DFT results

Ti3PdO (space group I4/mcm) by DFT (r2SCAN) -> ε2 at 3 eV excluding the intraband (Drude) term 14, ε2 at 5 eV excluding the intraband (Drude) term 9.2
BaIr2Zn (space group R-3m) by DFT (r2SCAN) -> ε2 at 3 eV excluding the intraband (Drude) term 10, ε2 at 5 eV excluding the intraband (Drude) term 5.4